DFT results

crystal; symmetry; system; method; remark; result
Ba2Sr6Ca(1 0 0); C2/m; 12.6 Å slab; r2SCAN+SOC; -; electron work function 2.46 eV
RuFeP4(1 1 0); P2/m; 9.7 Å slab; HSE06; -; electron affinity χ 4.86 eV
Hf2TaNbN2; P4mm; -; optB88-vdW; doubtful: it includes the strain energy of another functional's geometry; E_mix (ref. HfNbN and HfTaN, both P4/nmm) -1.832 meV per atom
CdHg2SeO6; P-1; (100) surface, 11.9 Å film; WC; -; theoretical band gap 1.29 eV
Cs2AgNbSe4; Fddd; tin-for-niobium substitution, 1/4 substitution; HSE06; doubtful: it includes the strain energy of another functional's geometry; substitutional energy 3.29 eV
ZrSnO4; C2/c; -; r2SCAN; -; V/N 11.5 Å^3/atom
Ba2LaFeO6; Fm-3m; -; r2SCAN; not the ground state; net magnetization 0.30 μB per atom
CaTiF6(1 0 0); C2/m; 12.3 Å slab; HSEsol; -; ionization potential (IP) 10.87 eV
SrIn8(1 0 0); I4/mmm; 19.6 Å slab; PBEsol; doubtful: the cells may differ in a second way, such as a distortion that only some of them made, so their differences needn't come from the stated change; electron work function 3.92 eV
TiNbCN; P-6m2; -; r2SCAN+SOC; -; density of electronic states g(E) within roughly 0.4 eV on either side of the Fermi level 0.469 states/eV per atom
Co3Ag2Cu2(1 0 0); I4mm; 4.0 Å slab; BLYP; -; net magnetization 0.75 μB per atom
Al5N2AsSb2; Imm2; -; PBEsol; -; theoretical band gap 0.00 eV
Fe5Al2; R-3m; -; MEAM (force field); -; V/N 12.1 Å^3/atom
Mg2YPd; Cmcm; copper-for-palladium substitution, 1/6 substitution; LDA; doubtful: it includes the strain energy of another functional's geometry; substitutional energy 1.55 eV
Nb4VGa3; I4/mcm; (101) surface, 4.4 Å film; BEEF-vdW; -; density of electronic states g(E) within roughly 0.2 eV on either side of the Fermi level 0.795 states/eV per atom
ordered HfS0.5Te1.5; P-3m1; -; MACE-MPA-0+D3(BJ) (machine-learned potential); -; "elastic constant C44 13.15 GPa; highest Γ-point phonon frequency of the simulation cell 247.0 cm-1; Poisson's ratio (Voigt–Reuss–Hill average) 0.202"
MgZnPb4Sn2Se4S4; Pm; -; AM05; -; electron effective mass m* 0.25 mₑ
Sc2NiAl; P4/mmm; -; HSE06; -; "density of electronic states g(E) within roughly 0.2 eV on either side of the Fermi level 0.473 states/eV per atom; ⟨vF⟩ 4.706 10⁵ m/s"
Ga6AlInAs6Sb2; Pm; -; PET-MAD-S 1.6 (machine-learned potential); -; V/N 25.0 Å^3/atom
Zr2Ti2CrN5; I4mm; (110) surface, 4.4 Å film; PBEsol; not the ground state; "density of electronic states g(E) within roughly 0.2 eV on either side of the Fermi level 0.491 states/eV per atom; near-EF spin polarization 2.11 %; maximum site-projected spin moment 1.666 Bohr magnetons"
Pt3Ag2(1 1 0); I4/mmm; 7.8 Å slab; EAM (force field); -; surface energy per unit area 1.70 J/m2
Al2GeSe; I-42d; -; HSE06; -; theoretical Eg (direct) 2.025 eV
TaWMo(1 0 0); Fmm2; 7.9 Å slab; EAM (force field); -; surface energy per unit area 2.62 J/m2
YPtZnAl2; I4mm; (100) surface, 8.2 Å film; PET-MAD-S 1.6 (machine-learned potential); -; surface energy per unit area 1.51 J/m2
SrBe2PAs; I4mm; (100) surface, 3.7 Å film; HSE06; doubtful: the cells may differ in a second way, such as a distortion that only some of them made, so their differences needn't come from the stated change; electron affinity χ 2.84 eV
Ca2Ag3In2(0 0 1); C2/m; 13.1 Å slab; r2SCAN; -; surface energy per unit area 0.87 J/m2
Cu8In3Sn; Cm; neutral copper vacancy defect (site 4 of 4), 36-atom host supercell, chemical potentials taken from the elemental phases; MACE-MPA-0 (machine-learned potential); -; formation energy E_f 0.67 eV
MoPd12(0 0 1); Im-3; 11.0 Å slab; PBEsol; -; electron work function 5.08 eV
Sr5Zn2(1 0 0); C2/c; 9.1 Å slab; PBEsol; -; surface energy per unit area 0.46 J/m2
Nb3Mo5; Im-3m; -; r2SCAN+rVV10; -; density of electronic states g(E) within roughly 0.4 eV on either side of the Fermi level 0.543 states/eV per atom
ordered RuGe0.5Si0.5; Fm-3m; -; PET-OMat-S (machine-learned potential); -; V/N 13.3 Å^3/atom
YPd2Ga; -; (100) film, about 7 Å thick, with Al for the outermost Ga; HISS; -; density of electronic states g(E) within roughly 0.2 eV on either side of the Fermi level 0.529 states/eV per atom